Q: What does ωB97X-D3(BJ) give for gaseous AsCl2(OiPr)⁺ (doublet, cation of: dichloro(isopropoxy)arsine) (remark: the ion is at best metastable)?
A: The shortest As–Cl bond length (central atom to ligand) is 2.077 angstrom, the longest As–Cl distance from the central atom to a ligand is 2.094 angstrom, the As–O distance is 1.697 angstrom, the Cl–As–Cl valence angle is 109 deg, the smallest Cl–As–O bond angle is 105 deg and the maximum bond angle θ(Cl-As-O) is 110 deg.